At the r²SCAN level, diffusion of the pair of substitutional P and a vacancy on Si sites along the (114)[1-10] symmetric tilt grain boundary in C11b WSi2 (remark: not checked against measurements) shows a segregation energy from the same defect in bulk WSi2 (negative if bound) of -1.68 eV.